First-principles data

TASK run on an O vacancy with added 2 H near the interface of orthorhombic Hf0.5Zr0.5O2(100) on amorphous SiO2, 0.7 Å into the orthorhombic Hf0.5Zr0.5O2 from interface 1 (remark: one site in one model; shallow levels aren't counted; the passivant doesn't stay bonded at the defect; its depth differs with its charge) finished: lowest-energy charge state with the Fermi level at the valence-band maximum of orthorhombic Hf₀.₅Zr₀.₅O₂ = 4 e, preferred charge state with EF at the bottom of the conduction band of orthorhombic Hf₀.₅Zr₀.₅O₂ = 0.00 e